[rev-vdW-DF2] Bi1 Ga1 Se2 Te1 (R3m, rhombohedral): enthalpy of formation = -0.30 eV/atom